| compound | space group | system | method | remark | result |
|---|---|---|---|---|---|
| 3C-SiC | #216 | Mo replacing C, +2 charge state, Mo displaced from the lattice site on relaxation, without phonon–carrier scattering | HSE06 (partly with r²SCAN force constants) + T-matrix and Boltzmann transport | the same calculation in r2SCAN missed its lab check on dopants that give free carriers; the defect's scattering is probably a little low; may not be converged in the phonon mesh; rough, as it's largely extrapolated to long waves; from a small supercell, whose images affect the defect strongly | lattice thermal conductivity at 300 K (1e21 defects/cm³) 52.2 W/(m K) |
| zinc indium gallium oxide ZnInGaO4 | #160 | Sb replacing Ga, ordered approximant, 1e20 defects/cc, each with charge +2, excl. free-carrier scattering, directional avg. | r²SCAN + T-matrix and Boltzmann transport | this method missed its lab check on dopants that give free carriers; the defect's scattering is probably a little low; the real, disordered material conducts heat much less well | lattice thermal conductivity at 300 K (with only the defect's force-constant change) 22.6 W/(m K) |